compound; functional; thermal trap depth of the first electron [eV]; U value of the defect [eV]; binding energy [eV]
threefold-coordinated oxygen vacancy adjacent to Nb in HfO2 at Δμ(O) = −3 eV; r2SCAN (Freysoldt); 2.25; 0.356; -0.493